First-principles data

Vacancy-assisted cadmium migration in RuTi (space group Pm-3m) (Ti-site substitutional–vacancy pair, vacancy also on the Ti site) was studied in PBEsol on r2SCAN geometries (remark: not checked against measurements; may not be converged with the cell's size), where its impurity–vacancy binding energy (positive if attractive) equals -0.35 eV. An In atom (with a share of the trapped electrons; neighbours O at 2.08, 2.12, 2.17 and 2.59 Å; nearest metal In at 3.03 Å; 1.7 Å from the defect) at an O vacancy (charge 0; the missing O was bonded to 2 In, 1 Ga and 1 Zn; nearest metals In at 1.7 Å, In at 1.9 Å, Zn at 2.6 Å, Ga at 3.2 Å and Ga at 3.3 Å) in amorphous phase of In-Ga-Zn-O with 5:1:3 cation stoichiometry was studied in r²SCAN (remark: not checked against measurements; a learned potential made the glass; with the core hole its sign may differ), where its initial-state In 1s core-level binding energy shift relative to the In average in the defect-free film equals 0.30 eV and its initial-state In 1s core-level binding energy shift relative to the same atom in the defect-free structure equals 0.14 eV. The etch reaction InF3(s) + Hacnac(g) → InF2(acnac)(g) + HF(g) (acnac = 4-iminopent-2-en-2-olate) of InF<sub>3</sub> in its bulk form (space group R-3c) was studied in HSE06-D3(BJ)//r2SCAN+rVV10 (remark: only r2SCAN+rVV10 has a lab check's verdict), where its overall reaction energy per atom removed equals 2.35 eV. An O atom (bonded to 2 Ga and 1 Zn; 3.25 Å from the defect) at interstitial H (charge -1; as a hydroxyl; nearest metals Ga at 2.3 Å, Ga at 2.3 Å, Zn at 3.0 Å, Ga at 3.0 Å and Ga at 3.1 Å) in amorphous Ga-Zn oxide (Ga:Zn = 5:1) was studied in r²SCAN (remark: not checked against measurements; a learned potential made the glass; the structure isn't a minimum in HSE06; metals trap two of the electrons; without the cell's charged background, about 0.2 eV higher per unit of positive charge; with the core hole its sign may differ), where its initial-state O 1s core-level binding energy shift relative to the O average in the defect-free film equals -0.29 eV and its initial-state O 1s core-level binding energy shift relative to the same atom in the defect-free structure equals 0.12 eV.